DFT results

| Compound | System | Method | Remark | Result |
|---|---|---|---|---|
| amorphous ternary oxide containing indium and zinc in a mole ratio of 2 to 1 | O atom (bonded to 2 In and 2 Zn; 2.72 Å from the defect) at an O vacancy (charge +2; the missing O was bonded to 3 In; nearest metals In at 2.4 Å, In at 2.5 Å, Zn at 2.8 Å, In at 3.2 Å and In at 3.4 Å) | LAK on r²SCAN geometries | such values missed their lab check; a learned potential made the glass | nuclear quadrupole coupling constant C_Q of ¹⁷O 3.60 MHz |
| bare 4H-SiC(11-20) | N atom (bonded to 2 C, and to Si of the surface) of intact adsorbed pyridine, coverage 0.93 per nm² | PBEsol ΔSCF on r²SCAN+rVV10 geometries | - | N 1s binding energy (referenced to the vacuum level of the adsorbate-free surface, calibrated to one measured line) 403.12 eV |
| amorphous In-Ga-Zn oxide (In:Ga:Zn = 1:1:4) | H atom (neighbours Zn at 1.64 Å (which has 3 O), Zn at 1.73 Å (4 O); nearest O at 2.68 and 2.73 Å) at an O vacancy with one H 2.2 Å away (charge 0; as H on metal; the missing O was bonded to 4 Zn; the metals nearest to the vacant site are Zn at 1.5 Å, Zn at 2.3 Å, Zn at 2.9 Å, Zn at 3.1 Å and Zn at 3.2 Å) | LAK on r²SCAN geometries | not checked against measurements; a learned potential made the glass; it may ionize in a larger cell; this form is never the stable one in HSE06 | ¹H isotropic hyperfine parameter a 22.4 MHz; smallest-magnitude principal value of the ¹H hyperfine tensor 20.8 MHz; principal value of A(¹H) with the second-largest magnitude 21.2 MHz; ¹H hyperfine coupling tensor principal component (largest in magnitude) 25.3 MHz |
| HCOOH* → HCOO* + H* on Mo(321) already carrying 10.8 × 10¹⁴ F adatoms/cm² | 1.11 nm² cell | harmonic transition-state theory on rev-vdW-DF2 | this method missed its lab check on clean surfaces' barriers | log10(k1/s⁻¹), forward step, T = 200 °C 7.6; log10(k1/s⁻¹), forward step, T = 300 °C 8.6; log10(k1/s⁻¹), forward step, T = 400 °C 9.3; log₁₀(k_−1/s⁻¹), reverse step, per site with θ = 1 for each reacting adsorbate, T = 300 °C 3.3 |